Within r²SCAN+rVV10, the etch step (*N)3Si(OH) + H2O(g) + H2O(g) → (*N)2Si(OH)2 + *NH + H2O(g) (H2O breaking the Si-N back bond, with a second H2O as the proton's relay) on amorphous Si3N4 with 4.3 NH2 and 4.3 NH per nm² (at the Si that starts bonded to O at 1.65, N at 1.73, N at 1.78 and N at 1.79 Å, whose 1.78 Å bond breaks, 1.16 nm² cell) (remark: not checked against measurements; a better way to the gas may need less; its edge-sharing tetrahedra may be unusually reactive; one patch of a glass that a learned potential made; one site of one small amorphous model; the surface is metastable, as it has a lower form) is found to have an E_des of the gaseous product of 0.54 eV.
The etch step (*Si)3Si(CH3) + HF(g) + H2O(g) → (*Si)2SiF(CH3) + *SiH + H2O(g) (HF breaking the Si-Si back bond, with H2O as the proton's relay) on Si(111), with one CH3 on each top Si atom (1.15 nm² cell) was studied in r²SCAN+rVV10 (remark: not checked against measurements; a better way to the gas may need less), where its E_des of the gaseous product equals 0.26 eV.
Within RPBE//r²SCAN+rVV10, the ligand transfer F* + SiCl4 → Cl* + SiFCl3, which hands Cl to a top Zr atom (originally bonded to 6 F; already with 2 Cl in place of as many F) on β-ZrF4 (100) surface (simulation cell with a 1.54 nm² cross-section parallel to the surface) (remark: not checked against measurements; includes a rearrangement after desorption; other bonds change too) is found to have an E_des(product) of -1.72 eV.
Within HSE06-D3(BJ)//r²SCAN+rVV10 with a ωB97M-V cluster correction, the etch step (*O)SiF3 + FNO(g) → *ONO + SiF4(g) (FNO breaking the last Si-O back bond; once the site has reacted with 1 HF) on α-quartz SiO2(0001) with 9.7 geminal silanols per nm² (1.44 nm² cell) (remark: not checked against measurements; a better way to the gas may need less) is found to have an E_des of the gaseous product of 0.42 eV.
The etch step *OH + *OH → *O + H2O(g) (H2O forming from OH and a neighbouring OH; once the site has reacted with 2 HBr) on pristine α-Al2O3(1-102) (computational cell spanning 1.22 nm² in the surface plane) was studied in r²SCAN+rVV10 (remark: not checked against measurements; includes a rearrangement after desorption), where its E_des of the gaseous product equals 1.59 eV.
Within r²SCAN+rVV10, the etch step *Al + *NH2 + HCl(g) → *Al-Cl + NH3(g) (HCl turning NH2 into NH3; once the site has reacted with 1 HCl) on AlN(10-10) facet whose top Al atoms each carry one NH2 and whose top N atoms each carry one H (computational cell spanning 0.93 nm² in the surface plane) (remark: not checked against measurements; a better way to the gas may need less; includes a rearrangement after desorption; includes the relief of any strain from the step before) is found to have an E_des of the gaseous product of -1.95 eV.